a-Ga-Zn-O (cation ratio Ga:Zn = 1:2), Zn atom (neighbours O at 1.91, 1.95, 1.96 and 2.13 Å; nearest metal Zn at 2.82 Å; 4.65 Å from the defect) at an O vacancy (charge +1; the missing O was bonded to 1 Ga and 2 Zn; nearest metals Ga at 1.6 Å, Zn at 1.9 Å, Zn at 2.1 Å, Ga at 2.9 Å and Zn at 3.4 Å)
functional: HSE06 on r2SCAN geometries
remark: not checked against measurements; a learned potential made the glass; the isotropic part lacks core polarization; this form is never the stable one in HSE06
isotropic HFCC of ⁶⁷Zn: 8.8 MHz
⁶⁷Zn HFC tensor principal value of least magnitude: 8.1 MHz
principal ⁶⁷Zn hyperfine coupling constant of intermediate magnitude: 8.5 MHz
largest-magnitude principal value of the ⁶⁷Zn hyperfine tensor: 9.7 MHz

amorphous InGaZnO₄ (a-InGaZnO₄), Zn atom (neighbours O at 1.94, 1.98, 2.14 and 2.19 Å; nearest metal Ga at 2.70 Å; 6.2 Å from the defect) at an O vacancy holding one H (charge 0; as H on metal; the missing O was bonded to 1 In, 2 Ga and 1 Zn; nearest metals Ga at 1.8 Å, Zn at 2.1 Å, In at 2.3 Å, Ga at 2.4 Å and In at 3.3 Å)
functional: HSE06 on r2SCAN geometries
remark: not checked against measurements; a learned potential made the glass; it may ionize in a larger cell; the isotropic part lacks core polarization; this form is never the stable one in HSE06
isotropic HFCC of ⁶⁷Zn: 149 MHz
⁶⁷Zn HFC tensor principal value of least magnitude: 141 MHz
principal ⁶⁷Zn hyperfine coupling constant of intermediate magnitude: 143 MHz
largest-magnitude principal value of the ⁶⁷Zn hyperfine tensor: 162 MHz

a-Ga-Zn-O (cation ratio Ga:Zn = 1:5), Zn atom (neighbours O at 1.95, 2.01, 2.03 and 2.15 Å; nearest metal Zn at 2.73 Å; 5.11 Å from the defect) at an O vacancy holding one H (charge 0; as H on metal; the missing O was bonded to 2 Ga and 1 Zn; nearest metals Ga at 1.7 Å, Zn at 2.0 Å, Ga at 2.9 Å, Zn at 3.0 Å and Zn at 3.3 Å)
functional: HSE06 on r2SCAN geometries
remark: not checked against measurements; a learned potential made the glass; it may ionize in a larger cell; the isotropic part lacks core polarization; this form is never the stable one in HSE06
isotropic HFCC of ⁶⁷Zn: 14.7 MHz
⁶⁷Zn HFC tensor principal value of least magnitude: 14.4 MHz
principal ⁶⁷Zn hyperfine coupling constant of intermediate magnitude: 14.4 MHz
largest-magnitude principal value of the ⁶⁷Zn hyperfine tensor: 15.3 MHz